DFT-PBEsol run on (11-20)-oriented trigonal Ga2AlPAs2 surface (P3m1), d_slab = 4.0 Å finished: theoretical band-gap energy = 1.70 eV
r²SCAN+D3(BJ) run on trigonal Hf2SSe2Te (P3m1), neutral hafnium interstitial (Hf(i)), 24-atom supercell, referenced to the pure elements finished: formation enthalpy = -0.86 eV
rev-vdW-DF2 run on trigonal Ta3Mo3Al2C4 (P3m1), niobium substitutional on molybdenum (Nb(Mo)) (site 3 of 3), 11.1% Nb-doped finished: N(E) within ~0.4 eV of E_F = 0.421 states/eV per atom
MEAM (force field) run on tetragonal CuNi (P4/mmm) finished: atomic volume = 11.3 Å^3/atom